First-principles data

According to HSE12, InNi2PdSb (space group P3m1, no. 156) (P = 10 GPa) (remark: without LO-TO splitting) has a highest optical phonon frequency at Γ of 306 cm⁻¹. According to HSE06+D3(BJ), nickel diselenide (space group P-3m1, no. 164) (biaxially strained by +1.2% in the (0001) plane) (remark: without LO-TO splitting) has a highest optical phonon frequency at Γ of 294 cm⁻¹. At the r2SCAN+D3(BJ) level, RbScC2O6 (space group R-3) (remark: without LO-TO splitting) shows a highest optical phonon frequency at Γ of 1428 cm⁻¹. At the HSE level, LaPSeY (space group R3m, no. 160) (remark: without LO-TO splitting) shows a highest optical phonon frequency at Γ of 293 cm⁻¹.